DFT results

Task: estimate the HSE06 result for zinc at the cadmium position in BeCd3Te4 (P-43m, #215) (1/12 substitution).
Answer: calculated largest energy gap near the Fermi level 2.045 eV and calculated energy separation between the highest filled and lowest empty states 2.045 eV